Simulation summary

compound; space group; system; functional; remark; average electron effective mass [m_e]
orthorhombic Ga2AlN3; Immm, orthorhombic; +1% uniaxial strain along [001]; GGA-PBEsol; doubtful; 0.28
orthorhombic MgCd2S3; Pmn21, orthorhombic; -; GGA-PBEsol; -; 0.17
monoclinic CsBi; P21/c, monoclinic; +6.75% shear strain between [001] and [010]; r²SCAN; -; 0.56
monoclinic TaNb2VO10; Pm, monoclinic; -2% uniaxial strain along [010]; PBEsol+U; doubtful: the differences between the cells may be largely numerical noise or rounding; 1.40
orthorhombic YTlBr4; Cmmm, orthorhombic; -; WC; -; 0.85
rhombohedral Sc2InGaO6; R3, rhombohedral; -; revPBE; -; 0.40
NaBe2BO3F2; R32; -; GGA-PBE; -; 0.61
monoclinic Ga3InN4; Cm, monoclinic; -; r²SCAN; -; 0.14